Simulation summary

Cu₅Sm₄P₇ in I4̄2m | r2SCAN (remark: 4f moments left out) | magnetic moment per atom 0.0 μB/atom
defect chalcopyrite Al₂CdTe₄ in I4̄ | HSE06+D3 | magnetic moment per atom 0.0 μB/atom
Co₃Y₂Si in R3̄m | r2SCAN (remark: the magnetic order is undecided) | magnetic moment per atom 0.5 μB/atom
sodium aluminum sulfate (NaAl(SO₄)₂) in C2/m | r2SCAN+rVV10 | magnetic moment per atom 0.0 μB/atom
molybdenum dinitride (MoN₂) in P6̄m2 | r2SCAN | magnetic moment per atom 0.0 μB/atom
Bi₂Sc₃Te in I4/mmm | r2SCAN | magnetic moment per atom 0.0 μB/atom
CuGeAsTe in I2₁2₁2₁ | r2SCAN+rVV10 | magnetic moment per atom 0.0 μB/atom
ZrCuSiAs-type MnLaAsO in P4/nmm | r2SCANh | magnetic moment per atom 0.0 μB/atom
CuLi₂P in P6₃/mmc | r2SCAN | magnetic moment per atom 0.0 μB/atom
Nb₁₆Bi₁₅ErO₆₄ in P1 | r2SCAN (remark: 4f moments left out) | magnetic moment per atom 0.0 μB/atom
BiPt₂La₄ in Cmcm | r2SCAN | magnetic moment per atom 0.0 μB/atom
pyrochlore samarium dititanate | r2SCAN (remark: 4f moments left out) | magnetic moment per atom 0.0 μB/atom
HfTi2O6 in C2/m | r2SCAN | magnetic moment per atom 0.0 μB/atom
In₂SeS₂ in P6₁ | HSE06 | magnetic moment per atom 0.0 μB/atom
La4Pd3Zn in Pmm2 | r2SCAN | magnetic moment per atom 0.0 μB/atom
La₂PTe in R3̄m | r2SCAN | magnetic moment per atom 0.0 μB/atom